Simulation summary

PBEsol run on Bi₂ScAlO₆ (bismuth scandium aluminum oxide) in C2/m, fixed Bi₂FeAlO₆ cell finished: nearest-neighbor distance averaged over all atoms = 1.942 Å, average nearest-neighbor distance at the 6-coordinate Sc site = 1.944 Å
PBE run on Si₅P₆O₂₅ in R3̄ finished: atomic volume = 12.4 Å³/atom
MACE-MPA-0 (machine-learned potential) run on Ba₂SrHf₃O₉ (barium strontium hafnium oxide) in P4/mmm finished: isotropic shear modulus μ (Hill approximation) = 97.21 GPa, modulus of elasticity (Hill average) = 242.7 GPa, C11 = 311.4 GPa, C12 = 87.06 GPa, C13 = 85.22 GPa, C33 = 310.0 GPa
r2SCAN run on intermetallic Au₂NiAg in F4̄3m (remark: doubtful: the cell is unstable against strain in DFT) finished: C11 = 129.2 GPa, C12 = 158.0 GPa, C44 = 59.71 GPa